DFT results

crystal  symmetry  system  method  result
Y3SiS2  Immm  (011) surface, ending in half a plane of Y over S, Y and Si  r2SCAN meta-GGA  direction-averaged surface stress (tensile positive) -0.2 N/m
orthorhombic Ga1 In1 S3  Cmc2_1  S on the Ga site  r²SCAN+rVV10 with HSE06 band edges  (3+/+) defect level above the top of the valence band 0.50 eV; (3+/+) defect level below the bottom of the conduction band 2.27 eV; (+/0) defect level above the top of the valence band 1.05 eV; (+/0) defect level below the bottom of the conduction band 1.72 eV; (0/-) defect level above the top of the valence band 1.45 eV; (0/-) defect level below the bottom of the conduction band 1.32 eV
Hf0.625Cr0.375O2  P2_1/c  randomly substituted solid solution  r2SCAN meta-GGA  formation energy -3.06 eV/atom
anatase titanium dioxide  I4_1/amd  F-Y pair (F_O–Y_Ti)  r2SCAN meta-GGA  energy of the lowest-lying structure found with net charge 0 and pair distance 3.87 Å, referenced to the closest pair 0.46 eV; energy of the lowest-lying structure found with net charge 0 and pair distance 4.24 Å, referenced to the closest pair 0.44 eV; energy of the lowest-lying structure found with net charge 0 and pair distance 4.27 Å, referenced to the closest pair 0.13 eV